First-principles data

Calculations on Fe on Y's site in cubic Y2O3 (Ia-3) (charge +2, spin 3/2, on the Y site with 6 O at a mean 2.28 Å, about S6 symmetry, nucleus: O with 1 Fe at 1.94 Å and 3 Y at 2.39 to 2.42 Å, 1.94 Å from the atom with the most spin, mean of 6 alike) with HSE06 yield a net p-electron spin within the atom's projector augmented-wave sphere of -0.047 electrons. Calculations on a substitutional Hf impurity at the Nb site in Nb2N (P-31m, #162) (chemical potentials bounded by the elemental phases or spontaneous vacancy formation, competing compounds not considered) with RPBE on r2SCAN geometries (remark: not checked against measurements) yield a heat of solution of bulk hafnium at the Nb-rich limit of -0.52 eV and a heat of solution of bulk hafnium at the N-rich limit of -1.73 eV. Calculations on the hydrolysis of the Si-P bond of SiF3-PH2 (a cluster model of phosphorus-doped silicon) in aqueous solution (3 additional explicit water molecules, pure water, associative mechanism) with ωB97M-V/SMD//B3LYP-D4 (remark: this method missed its lab check; the change with temperature is unreliable) yield a free energy of activation ΔG_act (80 °C, max. rise from reactants or any prior minimum) of 58.1 kJ mol⁻¹, a lg(k/s⁻¹) per bond from Eyring theory in pure H2O at 80 °C of 4.3, a free energy of activation ΔG_act (160 °C, max. rise from reactants or any prior minimum) of 72.0 kJ mol⁻¹ and a lg(k/s⁻¹) per bond from Eyring theory in pure H2O at 160 °C of 4.3. Calculations on gaseous TaCl4(NMe2) (name: tetrachloro(dimethylamido)tantalum) with G0W0@ωB97X-D3(BJ)//ωB97X-D3(BJ) (remark: not checked against measurements) yield a binding energy of occupied level 1 counted down from the HOMO, degenerate levels counted once of 10.1 eV, a binding energy of occupied level 2 counted down from the HOMO, degenerate levels counted once of 10.6 eV, a binding energy of occupied level 3 counted down from the HOMO, degenerate levels counted once of 11.3 eV, a binding energy of occupied level 4 counted down from the HOMO, degenerate levels counted once of 12.0 eV, a binding energy of occupied level 5 counted down from the HOMO, degenerate levels counted once of 12.2 eV and a binding energy of occupied level 6 counted down from the HOMO, degenerate levels counted once of 12.9 eV. With HSE06, we obtain for the Mg-Mg pair (Mg_C–Mg_C) in diamond (C) (ground-state structure at each charge state q) a relaxation volume for q = -2, EF at the VBM of 17.7 Å^3, a relaxation volume for q = -2, EF at the CBM of 16.0 Å^3, a rate of change of the formation energy with equibiaxial tensile strain in (001), charge -2, Fermi level at the top of the valence band of -917 meV/%, a strain sensitivity of the defect formation energy under [110] uniaxial tensile stress, signed minimum over orientations (q = -2, Fermi level at VBM) of -597 meV/% and a maximum strain derivative of the defect formation energy over orientations, uniaxial tension along [110], charge state -2, Fermi level at the VBM of -311 meV/%. With r2SCAN, we obtain for an In atom (bonded to 6 O; to 5 O without the defect; 3.61 Å from the defect) at an O vacancy (charge +2; the missing O was bonded to 3 In and 1 Zn; nearest metals Zn at 1.3 Å, In at 2.3 Å, In at 2.4 Å, In at 2.9 Å and Zn at 3.2 Å) in a-In-Zn-O (cation ratio In:Zn = 5:1) (remark: such values missed their lab check, which had only other elements; a learned potential made the glass; includes a lasting rearrangement of the glass) a C_Q (e²qQ/h) of ¹¹⁵In of -205 MHz and a η (EFG) of 0.83. With r2SCAN with HSE06 band edges, we obtain for a substitutional Br impurity at the O site in ordered PbZr0.5Ti0.5O3 (R3m, #160) (9b site, 1 Ti and 1 Zr neighbors at an average distance of 2.05 Å) (remark: a further charge may be stable; this method missed its lab check) an only stable charge state q of 1 e. With HSE06, we obtain for a silicon vacancy close to the interface between an Al2O3 overlayer and 4H-SiC(0001) (3-C, 1-O bonded site 0.8 Å into 4H-SiC from interface 1, Si face (0001) against Al2O3) (remark: one site in one model; the defect moves or rebonds away from this site) a total spin moment in charge state +2 of 0.00 μB and a shortest interatomic distance across the vacant site, O-C, for charge state q = +2 of 1.28 Å.